DFT results

Q: What does HSE06 hybrid DFT give for the vacancy–Mn complex (V_Ga–Mn_Ga) in hexagonal GaN (charge -2, spin 3/2, about Cs symmetry, nucleus: Ga with 4 N at 1.92 to 1.96 Å, 3.17 Å from the atom with the most spin, mean of 2 alike) (remark: may be spin-contaminated)?
A: The ⁶⁹Ga quadrupolar coupling constant C_Q is 15.6 MHz, the EFG asymmetry (V_xx − V_yy)/V_zz is 0.42, the Voronoi spin population of the atom is 0.014 electrons, the s-projected spin magnetization within the atom's PAW sphere is 0.008 electrons, the p contribution to the site's PAW-sphere spin magnetisation is 0.013 electrons and the integrated d spin density inside the atomic PAW sphere is -0.004 electrons.

Q: What does HSE06 hybrid DFT give for S at the O position (S_O) in monoclinic Ga2O3 (charge +1, spin 1/2, on the O site with 3 Ga at a mean 1.91 Å, about C1 symmetry, nucleus: Ga with 3 O at 1.80 to 1.83 Å and 1 S at 2.22 Å, 2.22 Å from the atom with the most spin) (remark: this charge is never the stable one)?
A: The ⁶⁹Ga quadrupolar coupling constant C_Q is 30.4 MHz, the EFG asymmetry (V_xx − V_yy)/V_zz is 0.41, the Voronoi spin population of the atom is 0.000 electrons, the s-projected spin magnetization within the atom's PAW sphere is -0.002 electrons, the p contribution to the site's PAW-sphere spin magnetisation is -0.005 electrons and the integrated d spin density inside the atomic PAW sphere is 0.002 electrons.